{"formula": "RbS3Tl", "sg": "P2_1, no. 4", "xc": "r²SCAN+rVV10 shifted to the HSE06 gap", "refractive index at long wavelengths": 2.35, "electronic permittivity": 5.52, "refractive index at 589 nm": 2.85, "birefringence at long wavelengths": 0.269, "birefringence at 589 nm": 0.523, "onset of direct absorption at 1 per μm [eV]": 1.94}
{"formula": "Ag2HgI2S", "sg": "Cmc2_1, no. 36", "xc": "r²SCAN+rVV10 shifted to the HSE06 gap", "refractive index at long wavelengths": 2.32, "electronic permittivity": 5.40, "refractive index at 589 nm": 2.49, "birefringence at long wavelengths": 0.133, "birefringence at 589 nm": 0.160, "onset of direct absorption at 1 per μm [eV]": 2.52}
{"formula": "Ta4Ti2W3", "sg": "P-3m1, no. 164", "xc": "r2SCAN", "interband ε2 (3 eV)": 17, "interband ε2 (5 eV)": 18}
{"formula": "BaCa2LaAu4", "sg": "R-3m", "xc": "r2SCAN", "colour CIELAB (L*)": 79, "colour CIELAB (a*)": 7, "colour CIELAB (b*)": 40, "colour CIELAB (C*)": 40}
{"formula": "CuKSe3", "sg": "C2/c, no. 15", "xc": "r²SCAN+rVV10", "plasma frequency [eV]": 2.78, "rms Fermi velocity [×10⁵ m/s]": 5.91, "resistivity times mean free path [×10⁻¹⁶ Ω m²]": 39.9, "lowest plasma frequency [eV]": 1.39, "highest plasma frequency [eV]": 4.19, "resistivity times mean free path along best axis [×10⁻¹⁶ Ω m²]": 18.6}
{"formula": "Ca3N6Th2U", "sg": "C2/m, no. 12", "xc": "r2SCAN", "plasma frequency [eV]": 1.86, "rms Fermi velocity [×10⁵ m/s]": 2.58, "resistivity times mean free path [×10⁻¹⁶ Ω m²]": 39.7, "lowest plasma frequency [eV]": 1.48, "highest plasma frequency [eV]": 2.39, "resistivity times mean free path along best axis [×10⁻¹⁶ Ω m²]": 26.4}
{"formula": "C6H6BrNO", "sg": "P21/c", "xc": "r²SCAN+rVV10", "energy above hull [meV/atom]": 400, "cohesive energy [eV/atom]": 4.68, "density [g/cm³]": 2.03}
{"formula": "LaMgIn", "sg": "Imma", "xc": "r2SCAN", "mean Bader basin volume (La) [Å³]": 27.6, "mean Bader basin volume (Mg) [Å³]": 12.1, "mean Bader basin volume (In) [Å³]": 39.4}